Calculated properties

| formula | symmetry | system | theory | remark | result |
|---|---|---|---|---|---|
| cubic Sr2Ir(110) slab | Fm-3m, #225 | 10.1 Å thick film | rev-vdW-DF2 | - | work function 3.0 eV |
| Na3PS4 | Pmn21 | - | GGA-PBEsol | - | energy of formation -0.9 eV per atom |
| Hf3Ta3NbC7 | I4mm | P substituting for C (site 1 of 7), 7.14% P | r²SCAN | - | lattice constant a 3.247 Å; lattice constant c 32.03 Å; mean distance from the doped site to its 6 nearest neighbours 2.361 Å; change in volume per atom 3.378 % |
| vanadium aluminum carbide MAX phase | - | Si atom occupying a C lattice site, 1 of 8 replaced | LDA | - | density of states within about 0.4 eV of the Fermi level 0.612 states/eV per atom |
| C15 NbCr2 | Fd-3m, #227 | Hf atom occupying a Nb lattice site, 1 of 8 replaced | r²SCAN | - | density of states within about 0.4 eV of the Fermi level 0.938 states/eV per atom |
| orthorhombic SnZnSe2 | Pmmn, #59 | - | rMS-RPBEl | - | theoretical gap between filled and empty levels 0.000 eV |
| fcc gold | - | Nb at a substitutional site, 1 of 27 replaced | r²SCAN | - | density of states within about 0.4 eV of the Fermi level 0.451 states/eV per atom |
| hexagonal MgAlB4 | P6/mmm, #191 | In atom occupying a Mg lattice site, 1 of 4 replaced | GGA-PBEsol | - | density of states within about 0.4 eV of the Fermi level 0.097 states/eV per atom |
| orthorhombic strontium stannate | Cmcm, #63 | Pb atom occupying a Sn lattice site, 1 of 6 replaced | r2SCAN+rVV10 | doubtful: it includes the strain energy of another functional's geometry | substitution energy 2.7 eV |
| L12 Pd3Sn | Pm-3m | Ni substituting for Pd, 1 in 24 | r²SCAN | - | theoretical gap between filled and empty levels 0.000 eV |
| orthorhombic Ca2ScO3(001) slab | Immm, #71 | 19.7 Å thick film | HSE | - | theoretical band gap 0.0 eV |
| cubic TiCoNiZn | F-43m, #216 | Pt atom occupying a Co lattice site, 1 of 8 replaced | WC | doubtful: it includes the strain energy of another functional's geometry | substitution energy -0.8 eV |
| BaPt2P2 | I4/mmm | neutral P-on-Pt antisite, 25-atom cell, from the pure elements | GGA-PBEsol | - | defect formation energy 0.3 eV |
| tetragonal NiIn4Ag | P4/mmm, #123 | - | r²SCAN | - | density of states within about 0.4 eV of the Fermi level 0.443 states/eV per atom |
| hexagonal Ti4C3Sb | P63/mmc, #194 | - | r²SCAN | - | energy of formation -0.9 eV per atom |
| tetragonal Ti2IrCo2PtAl2 | P-4m2, #115 | neutral missing Ir atom, supercell size: 32 atoms, reference: pure elements | MS-B86bl | doubtful: it includes the strain energy of another functional's geometry | defect formation energy 2.8 eV |
| perovskite cadmium metastannate | - | Bi atom occupying a Sn lattice site, 1 of 8 replaced | HSE | - | substitution energy 3.3 eV |
| Ta4FeZn | P4/mcc | (101) surface, 5.8 Å film | HSE | doubtful: it includes the strain energy of another functional's geometry | surface energy 2.7 J/m² |
| orthorhombic HfZr2Ni4Ge2Si2 | Immm, #71 | - | r²SCAN | - | mean distance from Hf to its 6 nearest neighbours 2.720 Å |
| tetragonal CaHf2Ir2(100) slab | I4/mmm, #139 | 6.6 Å thick film | GGA-PBEsol | - | surface energy 1.8 J/m² |
| Sc3ZnGa3Ge2 | P-62m | (10-10) surface, 17.6 Å film | r²SCAN | - | work function 3.4 eV |
| tetragonal ThFe2Ge2 | I4/mmm, #139 | Si atom occupying a Ge lattice site, 1 of 10 replaced | r2SCAN+rVV10 | - | density of states within about 0.4 eV of the Fermi level 0.670 states/eV per atom |
| AcZn2VN4 | I-42m | neutral Zn-on-N antisite, 32-atom cell | r2SCAN0 | doubtful | theoretical widest gap near the Fermi level 1.401 eV |
| trigonal RbLiPbCl6(11-20) slab | P312, #149 | 13.2 Å thick film | r²SCAN | - | theoretical smallest direct gap 0.421 eV |
| monoclinic LaIn2BiSe4 | P2/m, #10 | - | r²SCAN | - | theoretical band gap 0.2 eV |
| monoclinic Sn4Si4CGe7 | Cm, #8 | Ga atom occupying a Sn lattice site (site 3 of 4), 25% Ga-doped | r²SCAN | - | lattice constant a 27.36 Å; lattice constant b 3.880 Å; lattice constant c 6.955 Å; mean distance from the doped site to its nearest neighbour 2.071 Å; change in volume per atom -3.305 % |
| SrIr2As2 | I4/mmm | - | HSE | - | density of states within about 0.4 eV of the Fermi level 0.322 states/eV per atom |
| lacunar spinel V4AlS8 | F-43m, #216 | Se atom occupying a S lattice site (4-fold site), 1 of 16 replaced | HISS | doubtful: the cell isn't fully relaxed | density of states within about 0.4 eV of the Fermi level 0.001 states/eV per atom; net spin moment of the cell 14 μB; largest spin moment on one atom 1.876 μB |
| orthorhombic HgZn2S3(010) slab | Cmc21, #36 | 10.2 Å thick film | r²SCAN | - | theoretical smallest direct gap 1.448 eV |
| orthorhombic MgSi2O5(001) slab | Cmcm, #63 | 9.6 Å thick film | GGA-PBEsol | - | surface energy 1.0 J/m² |
| cubic CrCo2Ge(110) slab | Fm-3m, #225 | 8.0 Å thick film | r²SCAN | - | net moment 1.0 μB per atom |
| trigonal CoAl11 | P-3m1, #164 | Ga atom occupying a Co lattice site, 1 of 4 replaced | HSE | doubtful | substitution energy 1.5 eV |